When orthorhombic PbZn2SeTe2 in Imm2, no. 44 is calculated with DFT-PBEsol (remark: doubtful), the mean electron mass is 0.25 electron masses.

When a freestanding sheet of Sn2GeS5Se is calculated with DFT-PBE (remark: doubtful), the mean electron mass is 0.35 electron masses.

When monoclinic ordered W0.5Mo0.5O3 in P2_1, no. 4 is calculated with rSCAN (remark: doubtful), the mean electron mass is 0.54 electron masses.

When tetragonal WO3 in P4/ncc, no. 130 (ε_biax = +3.6% in the (001) plane) is calculated with DFT-PBEsol (remark: doubtful), the mean electron mass is 0.24 electron masses. As measured, unstrained WO3 (P21/c) has an electron mass of 0.9 m_e (298 K, approximate value).

We ran DFT (r2SCAN) on Na2CO3 in C2/m and found that its mean electron mass is 0.61 electron masses.

When rhombohedral Zn2HfGeO6 in R3, no. 146 is calculated with DFT (LDA), the mean electron mass is 0.31 electron masses.

We ran DFT (LDA) on rhombohedral YIn4N5 in R-3m, no. 166 and found that its mean electron mass is 0.11 electron masses.

We ran DFT (r2SCAN) on cubic perovskite GeTiO3 and found that its mean electron mass is 0.29 electron masses.

We ran DFT-PBEsol on cubic Sn2ScTaO6 in Fm-3m, no. 225 and found that its mean electron mass is 0.24 electron masses.

We ran DFT-PBEsol on rhombohedral ordered Cd0.2Zn0.8Se in R3m, no. 160 (ε_biax = -1% in the (0001) plane) and found that its mean electron mass is 0.08 electron masses.

We ran DFT (r2SCAN) on monoclinic Cu2PbO2 in C2/c, no. 15 and found that its mean electron mass is 0.41 electron masses.

We ran DFT-PBEsol on rhombohedral Al2CS in R3m, no. 160 (-3.6% (0001) biaxial strain, out-of-plane dimension fixed) and found that its mean electron mass is 0.30 electron masses.

We ran DFT-PBEsol on trigonal YAl5N6 in P-3m1, no. 164 (remark: doubtful: the gap is so narrow that the bands may be inverted) and found that its mean electron mass is 0.52 electron masses.

We ran DFT (r2SCAN) on orthorhombic BaSO4 in Cmcm, no. 63 and found that its mean electron mass is 0.51 electron masses.

We ran DFT-PBE on tetragonal NaLaZr2O6 in I-42m, no. 121 (remark: doubtful) and found that its mean electron mass is 1.40 electron masses.

We ran DFT (LDA) on LiNbO2 in P63/mmc (+3% biaxial strain in the (0001) plane) (remark: doubtful) and found that its mean electron mass is 0.69 electron masses.

When tetragonal K2Na2OCl2 in I4/mmm, no. 139 is calculated with PBE+D3(BJ), the mean electron mass is 0.45 electron masses.

When trigonal Se in P3_121, no. 152 (ε_biax = +1.5% in the (0001) plane) is calculated with PBE+D3(BJ), the mean electron mass is 0.12 electron masses.

We ran PBE+D3(BJ) on orthorhombic ordered W0.25Mo0.75S2 in Imm2, no. 44 (+5.4% shear, axes [100] and [001]) (remark: doubtful) and found that its mean electron mass is 0.61 electron masses.

When trigonal GeBi4Te7 in P-3m1, no. 164 is calculated with DFT (LDA), the mean electron mass is 0.11 electron masses. Experiment gives GeBi4Te7 (P-3m1) an electron mass of 0.27 m_e (298 K, conductivity mass, strongly degenerate n-type, plasma-edge reflectivity).

When trigonal Al4PAs2Sb in P3m1, no. 156 is calculated with DFT-PBE, the mean electron mass is 0.17 electron masses.

We ran BLYP+D3 on MgGeAs2 in Pna21 and found that its mean electron mass is 0.07 electron masses.

We ran DFT (r2SCAN) on tetragonal KLaZr2O6 in I-42m, no. 121 (ε_biax = -1.2% in the (001) plane) and found that its mean electron mass is 1.40 electron masses.

We ran DFT-PBEsol on orthorhombic LuNbO4 in Cmmm, no. 65 and found that its mean electron mass is 0.81 electron masses.